* amorphous InGaZnO₄, Zn atom (neighbours O at 1.97, 2.05, 2.12 and 2.15 Å; H at 1.70 Å; nearest metal Ga at 2.87 Å; 1.7 Å from the defect) at interstitial H (charge -1; as H on metal; nearest metals Zn at 1.7 Å, Ga at 1.9 Å, In at 3.0 Å, In at 3.3 Å and Zn at 3.4 Å): r2SCAN ΔSCF (remark: not checked against measurements; a learned potential made the glass; usually not the lowest form at this charge; without the cell's charged background, about 0.2 eV higher per unit of positive charge) core-level Zn 2p binding-energy shift (relative to its element's mean in the defect-free film) -0.39 eV
* alpha-Al2O3 in R-3c, vacancy of O, charge -1, spin 1/2, about C1 symmetry, nucleus: O with 4 Al at 1.84 to 2.04 Å, 2.04 Å from the atom with the most spin: DD-PBE0 on HSE06 geometries (remark: this charge is never the stable one) isotropic ¹⁷O hyperfine coupling a -50.7 MHz, axial ¹⁷O hyperfine coupling b (A∥ = a + 2b) -5.71 MHz, quadrupole coupling eQVzz/h of ¹⁷O 2.75 MHz, net spin on the atom (in its Voronoi cell) 0.047 electrons
* clean Si(001) 2×1 surface terminated by two atomic layers of Ge, reaction Si2H6(g) → SiH3* + SiH3* (dissociative adsorption; the two halves go to neighbouring atoms of two dimers in one row) at whichever two nearby dimer atoms give the lowest path (bare Ge and bare Ge), surface supercell of 2.36 nm²: r2SCAN+rVV10 length of the new Si-Ge bond in the product (shorter of two) 2.37 Å, length of the new Si-Ge bond in the product (longer of two) 2.39 Å
* gas-phase reaction TiCl3(OPh) → TiCl3 + OPh: ωB97M-V//PBE0-D3(BJ) (remark: not checked against measurements; unsure, as CCSD(T) disagrees) bond dissociation enthalpy at 298 K 294.3 kJ/mol, Gibbs energy of reaction at 298 K and 1 bar 245 kJ/mol, Gibbs energy of reaction at 500 K and 1 bar 209 kJ/mol, Gibbs energy of reaction at 700 K and 1 bar 173 kJ/mol
* methylated amorphous SiO₂ with 2.8 Si-CH₃/nm² and 1.4 OH/nm² (model of SiOCH), (tert-butyl)(dimethylamino)dimethylsilane adsorbed, supercell area of 1.45 nm²: rev-vdW-DF2//r2SCAN+rVV10 (remark: not checked against measurements; one patch of a glass that a learned potential made; the slab may have a lower form) molecular adsorption energy (negative if bound) -0.81 eV
* atomic N adsorbed on fluorinated bixbyite In2O3(111), with 3.4 bridging F per nm², at an adsorbate coverage of 0.56 per square nanometre: r2SCAN+rVV10 (remark: the gap nearly closes, so it's sensitive to the cell and method; a bond of the surface opens) net Bader charge on the adsorbate -0.18 e, vacuum level shift on adsorption -0.25 eV, magnitude of the adsorbate's Hirshfeld spin moment 0.95 μB
* NH₂/NH-terminated β-Si₃N₄(0001) (6.0 NH₂ nm⁻², 6.0 NH nm⁻²), band of the Si-N stretch of NH2 bonded to Si (mixed with the motion of the slab's own bonds; one mode per cell) at the reacting site after the step N-H* + SiMe2(NMe2)2 → N-SiMe(NMe2)2* + CH4, simulation cell of 1.5 nm²: DFT-PBEsol (remark: the product may have lower forms) mean length of the stretching bonds 1.729 Å
* reaction [Sc(H₂O)₇]³⁺ + SO₄²⁻ ⇌ [Sc(SO₄)(H₂O)₅]⁺ + 2 H₂O in aqueous solution, ligand, in any protonation state: sulfate: PBE0-D3(BJ)/SMD//B3LYP-D4 with no outer waters (remark: the same calculation in ωB97M-V/SMD missed its lab check; the method's mean absolute error on like measurements is 8.8 log units) log10 of the binding constant at 25 °C 19.2
* OH adsorbed on Al/Ni-terminated NiAl(110) precovered with 10.7 O per nm², 0.94 nm² cell: rev-vdW-DF2 (remark: this method missed its lab check on clean surfaces; the surface itself rearranges; an adsorbed state may be short-lived) formation energy (against H2O(g) and H2(g)) -1.08 eV, change in adsorption energy from the clean surface (positive if weaker) -0.35 eV
* gas-phase ion-pair process e⁻ + Rh(SiH₃)(CO)₄ → Rh(CO)₄⁺ + SiH₃⁻ + e⁻: PBE0-D3(BJ)//ωB97X-D3(BJ) (remark: not checked against measurements) thermochemical threshold energy at 0 K 7.98 eV
* amorphous In-Ga-Zn-O (In:Ga:Zn = 1:3:6), Zn atom (bonded to 3 O; to 4 O without the defect; 1.76 Å from the defect) at an O vacancy (charge 0; the missing O was bonded to 1 In, 2 Ga and 1 Zn; nearest metals Ga at 1.7 Å, Ga at 1.7 Å, Zn at 1.8 Å, In at 2.7 Å and Ga at 3.2 Å): HSE06 on r2SCAN geometries (remark: such values missed their lab check; a learned potential made the glass) quadrupole coupling C_Q of ⁶⁷Zn 23.1 MHz
* Al(N(CH₃)₂)Cl* on Al/Rh-terminated RhAl(110): RPBE//rev-vdW-DF2 (remark: the same calculation in rev-vdW-DF2 missed its lab check) formation energy (against Al(s), CH4(g), NH3(g), HCl(g) and H2(g)) -0.33 eV
* aluminum (Al) in Fm-3m, #225, oxygen interstitial: DFT-PBEsol (remark: not checked against measurements) formation energy relative to that of O's most stable site 0.00 eV
* gaseous GeCl4(SMe2): PBE0-D3(BJ) shortest Ge-Cl distance (centre to ligand) 2.113 Å, longest Ge-Cl distance (centre to ligand) 2.123 Å, Ge-S distance (centre to ligand) 3.645 Å, intrinsic atomic orbital charge on the central Ge 1.03 e, Bader charge on the central Ge 1.99 e
* amorphous In-Ga-Zn oxide (In:Ga:Zn = 1:3:2), Ga atom (bonded to 4 O; 2.76 Å from the defect) at an O vacancy holding two H (charge +2; as one H on metal and a hydroxyl; the missing O was bonded to 1 Ga and 3 Zn; nearest metals Ga at 1.7 Å, Zn at 2.1 Å, Zn at 2.2 Å, Zn at 2.7 Å and Ga at 3.0 Å): HSE06 on r2SCAN geometries (remark: such values missed their lab check; a learned potential made the glass; includes a lasting rearrangement of the glass) quadrupole coupling C_Q of ⁷¹Ga -12.4 MHz
* lanthanum tritelluride (LaTe₃) in Cmcm, #63, r2SCAN cell and atomic positions, with b > c > a: r2SCAN+SOC + Boltzmann transport with a constant relaxation time (remark: the same calculation in r2SCAN missed its lab check on Hall coefficients for a constant mean free path; without dispersion, so weakly bound layers or chains may lie too far apart; may not be converged; so anisotropic that a polycrystal's value can lie far from the mean; numerically unsure, as it hardly conducts in one direction) ordinary weak-field Hall coefficient at 295 K (negative if electron-like) (field along a) -16.5 ×10⁻¹⁰ m³/C, ordinary weak-field Hall coefficient at 295 K (negative if electron-like) (field along b) 0.448 ×10⁻¹⁰ m³/C, ordinary weak-field Hall coefficient at 295 K (negative if electron-like) (field along c) -16.2 ×10⁻¹⁰ m³/C, ordinary weak-field Hall coefficient at 295 K (negative if electron-like) (averaged over directions) -10.7 ×10⁻¹⁰ m³/C
* hafnium nitride (HfN) in Fm-3m, #225, solute Zn atoms, chemical-potential range limited by precipitation of the pure elements or by vacancies forming spontaneously, without other compounds as competing phases: DFT-r2SCAN (remark: not checked against measurements) equilibrium activation energy of diffusion as an interstitial, from its most stable site (Hf-rich) 8.31 eV, equilibrium activation energy of diffusion as an interstitial, from its most stable site (N-rich) 9.20 eV
* surface-bound NO on silicon-terminated NiSi₂(111): RPBE//rev-vdW-DF2 (remark: the same calculation in rev-vdW-DF2 missed its lab check on binding energies; the surface itself rearranges) harmonic free energy of adsorption at 10 Pa (200 °C) 0.32 eV, harmonic free energy of adsorption at 10 Pa (300 °C) 0.59 eV, harmonic free energy of adsorption at 10 Pa (400 °C) 0.85 eV
* IrAl(110) slab with one S atom substituted at the Ir site 0.3 Å below its Al/Ir-terminated surface, S displaced from the lattice site after relaxation: r2SCAN+rVV10 on rescaled rev-vdW-DF2 geometries (remark: the same calculation in rev-vdW-DF2 missed its lab check on pure metals; metastable, as the impurity lies lower away from the site) substitution energy (S taken from gaseous H2S minus H2, Ir returned to solid Ir) 0.08 eV, segregation energy (from the like site 4.4 Å deep, negative if this site is favored) -4.17 eV
* hcp Ru(0001) / 12 atomic planes of O-terminated rutile RuO2(100) / hcp Ru(0001) junction, listed bottom to top, 12:5:12 surface-cell match, strain ≤ 3%, close-packed rows parallel: DFT-r2SCAN (remark: this method missed its lab check; an idealized interface; a layer is distorted or partly rebuilt; a lower structure may exist) work of adhesion (between the RuO2 and the upper Ru) 2.38 J/m²
* reaction HCl* → Cl* + H* on Si-terminated tetragonal MoSi2(112) precovered with 4.8 Si per nm², A = 1.24 nm²: rev-vdW-DF2 (remark: this method missed its lab check on clean surfaces' barriers; an adsorbed state may be short-lived) reverse activation barrier from the separately adsorbed products 1.74 eV
* amorphous TiO₂ with 4.1 OH/nm², reaction [C4H9S]* + MoO2Cl2 → Cl* + [C4H9S]MoO2Cl at a full inhibitor layer of butanethiol (bound by BuSH + OH* → C4H9S* + H2O; 2.7 per nm²), in-plane cell area 1.46 nm², pressure of the gas 10 Pa: transition-state theory on optB88-vdW//r2SCAN+rVV10 (remark: not checked against measurements; no saddle was found; one patch of a glass that a learned potential made; the products lie above the transition state; with estimated vibrations) log10 of the reaction probability per collision (400 °C) -0.7
* aqueous-phase reaction [Sn(H₂O)₅]²⁺ + NH₃ → [Sn(NH₃)(H₂O)₅]²⁺: PBE0-D3(BJ)/SMD//B3LYP-D4 with no outer waters (remark: the same calculation in ωB97M-V/SMD missed its lab check; the method's mean absolute error on like measurements is 8.8 log units) log10 of the binding constant at 25 °C 5.5
* gallium arsenide (GaAs) in F-43m, #216, Frank partial at the edge of a vacancy-type faulted loop, Burgers vector 1/3⟨111⟩, line along ⟨110⟩, fault plane (111), core structure: 5/7 ring, with every atom fourfold, dipole array with cores 17 Å apart: DFT-r2SCAN (remark: not checked against measurements; the cell has little or no gap, so it may not be converged) smallest bond angle (at the Ga core) 80 degrees, largest bond angle (at the Ga core) 140 degrees
* reaction MoH2(Cp)* → MoH(Cp)* + H* on Mo(111): RPBE//rev-vdW-DF2 (remark: this method puts whole depositions too far uphill) reaction energy (each species adsorbed separately) -0.15 eV
* amorphous In-Zn-O with In:Zn = 1:1, In atom (neighbours O at 2.04, 2.11, 2.12, 2.27 and 2.40 Å; nearest metal Zn at 3.27 Å; 5.8 Å from the defect) at an O vacancy (charge +1; the missing O was bonded to 1 In and 3 Zn; nearest metals In at 1.8 Å, Zn at 1.9 Å, Zn at 2.2 Å, Zn at 2.6 Å and Zn at 3.3 Å): LAK on r2SCAN geometries (remark: not checked against measurements; a learned potential made the glass; it may ionize in a larger cell; the isotropic part lacks core polarization; this form is never the stable one in HSE06) isotropic ¹¹⁵In hyperfine coupling 49.8 MHz, principal ¹¹⁵In hyperfine value (smallest in size) 49.0 MHz, principal ¹¹⁵In hyperfine value (middle in size) 49.0 MHz, principal ¹¹⁵In hyperfine value (largest in size) 51.4 MHz
* amorphous In-Ga-Zn-O (In:Ga:Zn = 4:1:1), Zn atom (neighbours O at 1.91, 1.94, 2.05 and 2.08 Å; H at 1.99 Å; nearest metal In at 2.99 Å; 1.99 Å from the defect) at interstitial H (charge 0; as H on metal; nearest metals Zn at 2.0 Å, In at 2.2 Å, Zn at 2.6 Å, In at 2.8 Å and In at 3.1 Å): HSE06 on r2SCAN geometries (remark: a learned potential made the glass; the structure isn't a minimum in HSE06; the isotropic part lacks core polarization; this form is never the stable one in HSE06) isotropic ⁶⁷Zn hyperfine coupling -43.2 MHz, principal ⁶⁷Zn hyperfine value (smallest in size) -38.2 MHz, principal ⁶⁷Zn hyperfine value (middle in size) -41.9 MHz, principal ⁶⁷Zn hyperfine value (largest in size) -49.5 MHz
* GaHF + H⁻ channel of DEA to gaseous GaH₂F: ωB97M-V//ωB97X-D3(BJ) (remark: not checked against measurements) thermochemical threshold energy at 0 K 2.55 eV
* amorphous In-Zn-O with In:Zn = 2:1, 48 In atoms, defect-free quenched configuration #2: LAK on r2SCAN geometries (remark: such values missed their lab check, which had only other elements; a learned potential made the glass) mean size of the quadrupole coupling C_Q of ¹¹⁵In (over all) 187 MHz, mean size of the quadrupole coupling C_Q of ¹¹⁵In (over the 20 bonded to 5 O) 184 MHz, mean size of the quadrupole coupling C_Q of ¹¹⁵In (over the 27 bonded to 6 O) 189 MHz
* Co at the coincidence interface of Ru(0001) with Ti-terminated TiN(111), one solute atom per 1.01 nm², matched at 16:13 surface cells, rotated by 13.9°, TiN strained by 0.3% and 0.3%: DFT-r2SCAN (remark: not checked against measurements; an idealized interface, with no sites tried inside the TiN) segregation energy from a substitutional site in bulk Ru (negative if bound) (most stable site) -0.45 eV
* cyclo-SiSiSi adsorbed on Rh(211): optB88-vdW//rev-vdW-DF2 (remark: the same calculation in rev-vdW-DF2 missed its lab check; an adsorbate's atoms are at most weakly bonded to each other; some starts fell apart, so it may be short-lived) formation energy (against SiH4(g) and H2(g)) -3.00 eV
* dissociation of adsorbed HCN into adsorbed CN and H on Si/Ti-terminated C54 TiSi₂(131) (a < b < c setting): r2SCAN+rVV10//rev-vdW-DF2 (remark: not checked against measurements; the surface itself rearranges) reaction energy (each species adsorbed separately) 0.14 eV